With HSE06 on r2SCAN geometries, we obtain for an In atom (neighbours O at 2.10, 2.10, 2.10 and 2.26 Å; nearest metal Zn at 2.89 Å; 1.81 Å from the defect) with the most spin in its sphere at an O vacancy (charge +1; the missing O was bonded to 1 In and 3 Zn; nearest metals Zn at 1.7 Å, In at 1.8 Å, Zn at 2.2 Å, Zn at 2.7 Å and In at 3.2 Å) in indium zinc oxide (amorphous, 1 In per 2 Zn) (remark: not checked against measurements; a learned potential made the glass; it may ionize in a larger cell; this method's Ga and In couplings were 30 to 70% too small in two measured radicals; the isotropic part lacks core polarization; this form is never the stable one in HSE06) a ¹¹⁵In isotropic hyperfine coupling constant of 2155 MHz, a smallest-magnitude principal value of the ¹¹⁵In hyperfine tensor of 2100 MHz, an intermediate-magnitude principal value of the ¹¹⁵In hyperfine tensor of 2103 MHz and a largest-magnitude principal value of the ¹¹⁵In hyperfine tensor of 2261 MHz.

With transition-state theory on rev-vdW-DF2//r2SCAN+rVV10, we obtain for the reaction [C5H14NSi]* + AlCl3 → Cl* + [C5H14NSi]AlCl2* at a full inhibitor layer of (dimethylamino)trimethylsilane (bound by SiMe3(NMe2) → SiC5H14N* + ½ H2; 1.9 per nm²) on bare Ru(0001) (1.57 nm² cell, gas at 10 Pa) (remark: not checked against measurements; from a constrained structure, not a true saddle; other bonds change too; with estimated vibrations) a log10(net TOF / s⁻¹) at 150 °C, without competing reactions of -8.8, a log10(net TOF / s⁻¹) at 250 °C, without competing reactions of -5.5 and a log10(net TOF / s⁻¹) at 350 °C, without competing reactions of -4.5.

Calculations on a C atom (in a molecule with no bond to the surface; bonded to H and 2 C; one of 3 alike) of intact adsorbed pyridine on amorphous SiO2 with 4.1 OH per nm² (coverage 0.69 per nm²) with r2SCAN on r2SCAN+rVV10 geometries (remark: one small patch, and a learned potential made the glass; the surface is metastable, as it has a lower form) yield a Bader atomic charge q(C) in the electronic ground state of 0.05 e, a Bader charge of C with the core hole (hole charge included) of -1.24 e, a ΔN_Bader of the adsorbate (core-hole state minus ground state, overestimates charge transfer) of 0.07 and a full span of initial-state C 1s XPS shifts within the set of like atoms (highest − lowest) of 0.17 eV.

Calculations on cubic CoSi2 (cobalt disilicide) (No. 225) (C1 (fluorite) structure, balanced biaxial tensile strain in (100), out-of-plane lattice spacing relaxed) with PBEsol yield a true stress averaged over the two in-plane directions at ε_biax = 0.8% of 1.82 GPa, a true stress averaged over the two in-plane directions at ε_biax = 2% of 4.59 GPa, a true stress averaged over the two in-plane directions at ε_biax = 4% of 9.19 GPa, a true stress averaged over the two in-plane directions at ε_biax = 6% of 13.7 GPa, a true stress averaged over the two in-plane directions at ε_biax = 8% of 17.7 GPa and a true stress averaged over the two in-plane directions at ε_biax = 10% of 21.4 GPa.